PuRh₃ (space group Pm3̄m), (111)-oriented surface, 6.8 Å film; GGA-PBEsol; work function: 4.1 eV
CoPt₂Ni₃ (space group P3m1), (112̄0)-oriented surface, 3.9 Å film; HSE; work function: 4.6 eV
LaAg₂Zn (space group R3̄m), (101̄0)-oriented surface, 7.9 Å film; EV93 (remark: doubtful: the cells may differ in a second way, such as a distortion that only some of them made, so their differences needn't come from the stated change); work function: 2.8 eV
La5PAs4 (space group Immm), (100) surface, 6.5 Å film; DFT-LDA; work function: 3.5 eV
ThSi2-type YSi2 (space group I41/amd), (110) surface, 13.8 Å film; r²SCAN+SOC; work function: 3.9 eV [expt.: YSi2 (phase not stated): work function = 3.26 eV]
TiSiSb, (100)-oriented film, about 9 Å thick (on the ordered crystal's own axes), with Zr for the outermost Ti; r²SCAN; work function: 3.9 eV
Y₂PdGa (space group P4/mmm), (110)-oriented surface, 7.4 Å film; r²SCAN+SOC; work function: 3.4 eV
Ir₄Cu (space group I4/m), (101)-oriented surface, 6.4 Å film; GGA-PBEsol; work function: 5.0 eV
molybdenum diphosphide (MoP₂) (space group Cmc2₁), (100)-oriented surface, 9.4 Å film; WC; work function: 4.4 eV
Co2PtSi2 (space group P4/mbm), (100) surface, 16.5 Å film; GGA-PBEsol (remark: doubtful: a missing or small moment may come from starting with too little spin, or none); work function: 4.9 eV
ScZr₈ (space group I4/mmm), (001)-oriented surface, 8.8 Å film; MVS; work function: 3.7 eV
germanium carbide (GeC) (space group P2/m), isolated sheet, 2 layers; DFT-LDA; work function: 4.6 eV